Computed values

the gas-phase dissociative electron attachment e⁻ + AlMe(nBu) → AlMe + nBu⁻ was studied in PBE0-D3(BJ)//ωB97X-D3(BJ) (remark: not checked against measurements), where its thermochemical threshold energy at 0 K equals 1.94 eV.

Within ωB97M-V//ωB97X-D3(BJ), O⁻ production by DEA to gas-phase TaOCl with TaCl as the neutral fragment (remark: not checked against measurements; a ground state's spin is unsure; spin-contaminated; lacks the spin-orbit correction) is found to have a thermochemical threshold energy at 0 K of 6.55 eV.

Within PBE0-D3(BJ)//ωB97X-D3(BJ), the gas-phase ion-pair formation e⁻ + HfH(vinyl)3 → Hf(vinyl)3⁺ + H⁻ + e⁻ (remark: not checked against measurements) is found to have a thermochemical threshold energy at 0 K of 8.29 eV.

electron-attachment-induced CO loss from gas-phase Ni(CO)3(PH3) giving Ni(CO)2(PH3)⁻ was studied in ωB97M-V//ωB97X-D3(BJ) (remark: not checked against measurements; the double hybrid and the other functionals disagree), where its thermochemical threshold energy at 0 K equals 0.63 eV.

Within ωB97M-V//ωB97X-D3(BJ), the gas-phase electron-impact dissociative ionization Ge(OH) + e⁻ → Ge⁺ + OH + 2e⁻ (remark: not checked against measurements) is found to have a thermochemical threshold energy at 0 K of 11.86 eV.

Within ωB97M-V//ωB97X-D3(BJ), the gas-phase EI fragmentation pathway SiHF2Cl + e⁻ → SiHFCl + F⁺ + 2e⁻ (remark: not checked against measurements) is found to have a thermochemical threshold energy at 0 K of 24.27 eV.

Within r²SCAN-D4//ωB97X-D3(BJ), the gas-phase dissociative ionization e⁻ + ScOF → ScF⁺ + O + 2 e⁻ (remark: not checked against measurements) is found to have a thermochemical threshold energy at 0 K of 13.41 eV.

the gas-phase dissociative ionization e⁻ + GeH3(NHtBu) → GeH2(NHtBu)⁺ + H + 2 e⁻ was studied in PBE0-D3(BJ)//ωB97X-D3(BJ) (remark: not checked against measurements), where its thermochemical threshold energy at 0 K equals 9.64 eV.

the gas-phase dissociative ionization e⁻ + WOCl4(NHMe2) → WOCl4⁺ + HNMe2 + 2 e⁻ was studied in r²SCAN-D4//ωB97X-D3(BJ) (remark: not checked against measurements), where its thermochemical threshold energy at 0 K equals 11.20 eV.

Within r²SCAN-D4//ωB97X-D3(BJ), the gas-phase dissociative ionization e⁻ + NiCl2(thf) → NiCl(thf) + Cl⁺ + 2 e⁻ (thf: tetrahydrofuran) (remark: not checked against measurements; the double hybrid and the other functionals disagree) is found to have a thermochemical threshold energy at 0 K of 16.63 eV.

Within ωB97M-V//ωB97X-D3(BJ), the gas-phase ion-pair formation e⁻ + InPhCl2 → InPhCl⁺ + Cl⁻ + e⁻ (remark: not checked against measurements) is found to have a thermochemical threshold energy at 0 K of 7.18 eV.

the gas-phase dissociative ionization e⁻ + InCl(OtBu) → InCl + OtBu⁺ (rearranged) + 2 e⁻ was studied in ωB97M-V//ωB97X-D3(BJ) (remark: not checked against measurements), where its thermochemical threshold energy at 0 K equals 6.97 eV.

Within B2GP-PLYP-D3(BJ)//ωB97X-D3(BJ), electron-attachment-induced CO loss from gas-phase Fe(CO)(NO)2 giving Fe(NO)2⁻ (remark: not checked against measurements) is found to have a thermochemical threshold energy at 0 K of -0.25 eV.

Within PBE0-D3(BJ)//ωB97X-D3(BJ), the gas-phase dissociative electron attachment e⁻ + BCl(OMe) → BCl + OCH3⁻ (remark: not checked against measurements) is found to have a thermochemical threshold energy at 0 K of 2.89 eV.

Within PBE0-D3(BJ)//ωB97X-D3(BJ), the gas-phase ion-pair formation e⁻ + WCl5(SMe2) → WCl4(SMe2)⁺ + Cl⁻ + e⁻ (remark: not checked against measurements) is found to have a thermochemical threshold energy at 0 K of 6.57 eV.

Within PBE0-D3(BJ)//ωB97X-D3(BJ), the gas-phase ion-pair formation e⁻ + B(vinyl)Cl2 → BCl2⁺ + C2H3⁻ + e⁻ (remark: not checked against measurements) is found to have a thermochemical threshold energy at 0 K of 11.78 eV.